DFT results

Compound	Space group	Theory	Remark	Formation energy [eV per atom]	experiment
SnWS$_3$Se	#156	HSE06	doubtful: it includes the strain energy of another functional's geometry	-0.3	-
ordered Mg$_{0.75}$Zn$_{0.25}$Te	#166	r2SCAN+D3(BJ)	-	-0.8	-
InS	#166	RPA@r2SCAN	-	-0.7	InS (Pnnm): formation enthalpy -133.9 kJ/mol, or -0.6939 eV/atom (298 K)
YScV$_2$O$_8$	#119	SCAN	doubtful: it includes the strain energy of another functional's geometry	-3.3	-
Ti4CoPd	P4/mmm	r²SCAN	-	-0.4	-
K$_3$LaTb$_2$S$_6$	#12	r²SCAN	-	-2.2	-
Sn5Ge4Si3	P3m1	PET-MAD-S 1.6 (machine-learned potential)	-	0.1	-
Mg$_4$AgPt$_3$Sb$_4$	#215	HSE06	doubtful: it includes the strain energy of another functional's geometry	-0.7	-